According to SevenNet-0 (machine-learned potential), tetragonal AlKMg2Te4 (I-42m, #121) (remark: doubtful: it relaxed to a cell whose proportions differ from the given one's by over 8%) has a bulk modulus of 27 GPa.
At the MACE-MPA-0 (machine-learned potential) level, tetragonal Ni2Ru4Ti2B (I4/mmm, #139) shows a G_Hill of 76.71 GPa, a modulus of elasticity (Hill average) of 206.2 GPa, an elastic stiffness coefficient c11 of 362.3 GPa, an elastic stiffness coefficient c12 of 156.8 GPa, an elastic stiffness coefficient c13 of 166.1 GPa and an elastic stiffness coefficient c33 of 288.6 GPa.
At the PET-OMat-S (machine-learned potential) level, tetragonal Rh3MoTi4 (P4/mmm, #123) shows an elastic stiffness coefficient c44 of 50.91 GPa and a ν_VRH of 0.413.
At the hybrid DFT (HSE06) level, monoclinic ordered Mg0.2Hg0.4Zn0.4Te (C2, #5) shows a ΔE relative to the I-4m2 configuration of 0.454 meV atom⁻¹.
According to DFT (PBEsol), trigonal AgRuF6 (P-31c, #163) (at 10 GPa) (remark: doubtful: the gap is so narrow that the bands may be inverted) has a CBM effective mass of 1.67 m_0.
At the DFT (r2SCAN) level, TiNiCu4Al2 (Pmmm) (+2% biaxial strain in the (010) plane, other dimensions held) shows a density of states within about 0.2 eV of the Fermi energy of 0.568 states/eV per atom.
According to DFT (PBEsol), monoclinic Au2Cs3I (C2/c, #15) (remark: doubtful) has a hole effective mass (harmonic mean over directions) of 1.210 m_0.
According to BEEF-vdW, tetragonal CoMo4Nb5 (P4/mmm, #123) has a density of states within about 0.2 eV of the Fermi energy of 0.797 states/eV per atom.
According to PET-OMAD-S (machine-learned potential), orthorhombic ordered Hg0.25Zn0.75Se0.75Te0.25 (Imm2, #44) (remark: without LO-TO splitting) has a highest phonon wavenumber at q = 0 (without LO–TO splitting) of 212 cm^-1.
At the GFN1-xTB (tight binding) level, rhombohedral CdPb3Te4 (R-3m, #166) shows a mean atomic volume of 30 Å3/atom.
According to WC, monoclinic Ti5ScN6 (C2/m, #12) (at 2 GPa) has a density of states within about 0.4 eV of the Fermi energy of 0.382 states/eV per atom.
At the PBEsol+D3(BJ) level, monoclinic Li5PO5 (C2/m, #12) shows a calculated E_g of 3.8 eV.
At the rVV10 level, orthorhombic C4H16Cl6N2Pt (Immm, #71) (-2.4% uniaxial strain along [100], other dimensions held) (remark: doubtful) shows a hole effective mass (harmonic mean over directions) of 4.817 m_0.
At the DFT (PBEsol) level, orthorhombic Pt6NiFe5 (Immm, #71) (remark: not the ground state) shows an E_form of -0.2 eV/atom.
According to MACE-MPA-0 (machine-learned potential), tetragonal Cr2V5Ti (I4/mmm, #139) has a G_Hill of 48.00 GPa, a modulus of elasticity (Hill average) of 132.7 GPa, an elastic stiffness coefficient c11 of 293.6 GPa, an elastic stiffness coefficient c12 of 132.9 GPa, an elastic stiffness coefficient c13 of 134.7 GPa and an elastic stiffness coefficient c33 of 293.1 GPa.
At the rSCAN level, orthorhombic Pt6GeSi2 (Fmmm, #69) (+1.6% biaxial strain in the (001) plane) shows a density of states within about 0.2 eV of the Fermi energy of 0.249 states/eV per atom.
According to SCAN+rVV10, trigonal TaZrSTe3 (P3m1, #156) has a mean atomic volume of 26 Å3/atom.
According to DFT (r2SCAN), cubic CdCsCl3 (Pm-3m, #221) has a bulk modulus of 36 GPa.
According to LAK, KAlSeTe (P2221) (remark: doubtful: it includes the strain energy of another functional's geometry) has a ΔE relative to the I212121 configuration of -4.621 meV atom⁻¹.
According to DFT (PBEsol), monoclinic Cr2InNaO8 (C2/m, #12) has an E_form of -1.8 eV/atom.
According to hybrid DFT (HSE06), cubic TiTlAg3S4 (P-43m, #215) has an E_form of -0.7 eV/atom.
According to HSE12s, tetragonal Al8Cu (I4/mmm, #139) has a lowest zone-centre optic mode frequency (negative when imaginary) of 82.55 cm^-1.
At the DFT (PBEsol) level, rhombohedral ZnSnSSe (R3m, #160) shows an E_form of -0.4 eV/atom.
According to rev-vdW-DF2, Sn2Pt3S4Se6 (P3m1) has an E_form of -0.4 eV/atom.